Calculated properties

r2SCAN meta-GGA run on (CuₓAg₁₋ₓ)₂O (x = 0.75) (Pn3̄m), randomly mixed alloy finished: mixing energy = -8.3 meV atom⁻¹, regular-solution interaction parameter = -0.067 eV per shared site, theoretical density = 6.56 g/cm^3, volume expansion relative to Vegard's rule = 0.2 %
r2SCAN+rVV10 run on CuInₓAl₁₋ₓTe₂ (x = 0.65) (I4̄2d), randomly mixed alloy finished: mixing energy = 3.4 meV atom⁻¹, regular-solution interaction parameter = 0.060 eV per shared site, theoretical density = 5.80 g/cm^3, volume expansion relative to Vegard's rule = 0.0 %
r2SCAN meta-GGA run on Cu₂Zn₀.₅Fe₀.₅GeSe₄ (I4̄2m), randomly mixed alloy finished: mixing energy = -0.3 meV atom⁻¹, regular-solution interaction parameter = -0.011 eV per shared site, net spin moment ms = 0.00 μB/atom, theoretical density = 5.51 g/cm^3, volume expansion relative to Vegard's rule = -0.1 %
r2SCAN meta-GGA run on (TaₓRu₁₋ₓ)₂O₅ (x = 0.9375) (C2/c), randomly mixed alloy finished: mixing energy = 9.8 meV atom⁻¹, regular-solution interaction parameter = 0.585 eV per shared site, net spin moment ms = 0.05 μB/atom, theoretical density = 8.60 g/cm^3, volume expansion relative to Vegard's rule = 0.2 %
r2SCAN+rVV10 run on Zn0.75Cd0.25Te (P63mc), random alloy finished: mixing energy = 7.9 meV atom⁻¹, regular-solution interaction parameter = 0.085 eV per shared site, theoretical density = 5.74 g/cm^3, volume expansion relative to Vegard's rule = -0.1 %
r2SCAN meta-GGA run on In0.25Ga0.75N (P63mc), random alloy finished: mixing energy = 36.1 meV atom⁻¹, regular-solution interaction parameter = 0.386 eV per shared site, theoretical density = 6.40 g/cm^3, volume expansion relative to Vegard's rule = -0.1 %
r2SCAN meta-GGA run on Mo₁.₅Cr₁.₅Ge (Pm3̄n), randomly mixed alloy finished: mixing energy = 41.2 meV atom⁻¹, regular-solution interaction parameter = 0.220 eV per shared site, net spin moment ms = 0.00 μB/atom, theoretical density = 8.75 g/cm^3, volume expansion relative to Vegard's rule = 0.8 %
r2SCAN+rVV10 run on PbₓCa₁₋ₓTe (x = 0.743) (Fm3̄m), randomly mixed alloy finished: mixing energy = 10.7 meV atom⁻¹, regular-solution interaction parameter = 0.113 eV per shared site, theoretical density = 7.18 g/cm^3, volume expansion relative to Vegard's rule = 0.4 %